{"compound": "SiO2(101) (α-cristobalite, 4.9 single silanols/nm²)", "system": "reaction O-H* + SnMe(NMe2)3 → O-Sn(NMe2)3* + CH4 (first ligand exchange), simulation cell of area 1.63 nm²", "method": "transition-state theory on HSE06-D3(BJ)//r2SCAN+rVV10", "remark": "r2SCAN+rVV10 missed its lab check on barriers; a barrierless path may exist", "log10(k/s⁻¹) from the adsorbed state at 100 °C": -7.4, "log10(k/s⁻¹) from the adsorbed state at 200 °C": -3.1, "log10(k/s⁻¹) from the adsorbed state at 300 °C": -0.3, "log10(k/s⁻¹) from the adsorbed state at 400 °C": 1.6}